We ran r2SCAN meta-GGA on an O atom (bonded to 1 In and 2 Zn; 3.58 Å from the defect) at an O vacancy (charge 0; the missing O was bonded to 3 In and 1 Zn; nearest metals In at 1.9 Å, In at 2.2 Å, Zn at 2.3 Å, In at 2.3 Å and Zn at 3.2 Å) in amorphous phase of In-Ga-Zn-O with 4:2:3 cation stoichiometry (remark: not checked against measurements; a learned potential made the glass; it may ionize in a larger cell; with the core hole its sign may differ) and found that its initial-state ΔBE(O 1s) vs. the O mean in the defect-free film is -0.50 eV and its O 1s binding energy shift without final-state effects, relative to the same atom in the absence of the defect is 0.09 eV.
We ran r2SCAN meta-GGA on Ba on Zr's site in ZrO2 [Pca21] (remark: this charge state isn't settled) and found that its distance between Ba and its nearest neighbor O in the +4 charge state is 2.48 Å, its displacement of Ba from the lattice site in charge state +4 is 0.46 Å, its distance between Ba and its nearest neighbor O in the +1 charge state is 2.46 Å, its displacement of Ba from the lattice site in charge state +1 is 0.42 Å, its distance between Ba and its nearest neighbor O in the -1 charge state is 2.33 Å and its displacement of Ba from the lattice site in charge state -1 is 0.24 Å.
When the reaction O-H* + AlMe2(OiPr) → O-AlMe2* + iPrOH (AlMe2(OiPr) = isopropoxodimethylaluminium) at a full inhibitor layer of acetylacetone (enol) (bound by Hacac + OH* → C5H7O2* + H2O; 3.6 per nm²) on amorphous Al2O3 with 7.2 OH per nm² (1.11 nm² cell) is calculated with r²SCAN+rVV10 (remark: not checked against measurements; one patch of a glass that a learned potential made; the slab has a lower form), the saddle-point energy relative to the isolated reactants is 0.60 eV, the activation barrier from the adsorbed state is 2.22 eV, the TS energy on the inhibited surface relative to that on the uninhibited surface, each at its best site is 3.01 eV, the reaction energy before product desorption, relative to the separated reactants is -0.55 eV and the net reaction energy with reactants and products at infinite separation is -0.92 eV.
We ran r²SCAN+rVV10 on the reaction [C2H5O]* + MoCl5 → Cl* + [C2H5O]MoCl4* at a full inhibitor layer of ethanol (bound by EtOH → C2H5O* + ½ H2; 6.7 per nm²), less one molecule per cell, on pristine W(110) (in-plane cell area 1.48 nm²) (remark: not checked against measurements; from a constrained structure, not a true saddle; the reference layer relaxed to a lower form; the top may be a constrained point on the way into the layer) and found that its saddle-point energy relative to the isolated reactants is -1.55 eV.